formula & system & theory & remark & result \\
\hline
amorphous SiO$_{2}$ slab terminated with OH at an areal density of 4.1 nm⁻² & etch step (*O)3SiF + HBr(g) → (*O)2SiBrF + *OH (HBr breaking the Si-O back bond), Si center, neighbors before reaction F (1.56 Å), O (1.61 Å), O (1.62 Å) and O (1.63 Å), scission of the 1.63 Å bond, 1.45 nm² cell & RPBE//r²SCAN+rVV10 & r2SCAN+rVV10 missed its lab check on barriers; one patch of a glass that a learned potential made; one site of one small amorphous model; the surface is metastable, as it has a lower form & activation barrier relative to the adsorbed reactants 1.12 eV; ΔE‡ measured from the separated reactants 1.14 eV; backward activation energy E$_{a}$,b 1.87 eV \\
H-capped silicon (100)-(2×1) surface, one H on each atom of the dimers & reaction Si-H* + Ru(dmbd)(CO)3 → Si-Ru(CO)3(dmbd·H)* (Ru(dmbd)(CO)3 = tricarbonyl(2,3-dimethylbutadiene)ruthenium), 1.18 nm² surface unit cell & ωB97M-V//r²SCAN+rVV10 & r2SCAN+rVV10 missed its lab check on barriers; the saddle may be that of another motion & activation energy from the adsorbed state 1.59 eV; transition-state energy referenced to the reactants at infinite separation 0.91 eV \\